DFT (r2SCAN) gives an In atom (bonded to 5 O; 3.73 Å from the defect) at an O vacancy holding two H (charge 0; as two H on metals; the missing O was bonded to 1 In, 1 Ga and 1 Zn; nearest metals Ga at 1.9 Å, Zn at 2.3 Å, In at 2.5 Å, Ga at 2.8 Å and Ga at 3.1 Å) in non-crystalline InGaZnO4 (remark: not checked against measurements; a learned potential made the glass; includes a lasting rearrangement of the glass; with the core hole its sign may differ) an In 1s BE shift (initial state only) vs. mean In BE of the defect-free film of -0.15 eV and an In 1s binding energy shift in the initial-state approximation, relative to the same atom without the defect of 0.04 eV.

DFT (r2SCAN) gives an In atom (bonded to 6 O; 2.84 Å from the defect) at interstitial H (charge -1; as a hydroxyl; nearest metals In at 2.6 Å, In at 2.7 Å, In at 2.8 Å, In at 2.8 Å and In at 3.1 Å) in non-crystalline In2O3 (remark: not checked against measurements; a learned potential made the glass; it may ionize in a larger cell; metals trap two of the electrons, and in HSE06 such forms are almost never as stable as charge +1; includes a lasting rearrangement of the glass; without the cell's charged background, about 0.2 eV higher per unit of positive charge; with the core hole its sign may differ) an In 1s BE shift (initial state only) vs. mean In BE of the defect-free film of 0.28 eV and an In 1s binding energy shift in the initial-state approximation, relative to the same atom without the defect of 0.18 eV.